Computed values

a (101)-oriented tetragonal CaNi₄Sn₂ surface (I4/mcm, tetragonal) (8.1 Å thick) was studied in r²SCAN, where its mean distance to the nearest neighbour equals 2.500 Å, its distance between the film's outermost nuclei equals 7.324 Å and its shortest distance between two atoms equals 2.297 Å. Clᵢ⁰ in ilmenite-type sodium manganese trichloride (30-atom supercell) was studied in PBEsol+DMFT, where its largest lasting moment of a d shell in the paramagnet equals 4.874 μB and its largest instantaneous moment of a d shell equals 4.886 μB. Nᵢ⁰ in tetragonal TiNb₃C₂N₂ (I4/mmm, tetragonal) (32-atom supercell) was studied in r²SCAN, where its largest shift of a host atom equals 0.449 Å. Within HSE, a (111)-cut slab of Hf₂Co₆B (thickness ≈ 9 Å, indices referred to the ordered cell) is found to have a calculated band gap of 0.00 eV.